Q: What does rev-vdW-DF2//r²SCAN+rVV10 give for the etch step *OH + *OH → *O + H2O(g) (H2O forming from OH and a neighbouring OH; once the site has reacted with 2 HBr) on bare bixbyite In2O3(111) (1.78 nm² cell) (remark: not checked against measurements; the initial surface may have a lower form)?
A: The reaction energy E_rxn with the separated products as the final state is 2.46 eV.

Q: What does optB88-vdW//rev-vdW-DF2 give for the decomposition of adsorbed acetylacetonate to CH3C(O)CHC(CH2)O* and H* over Rh(100) (acac: acetylacetonate) (remark: not checked against measurements)?
A: The reaction energy with each species adsorbed separately is -0.36 eV.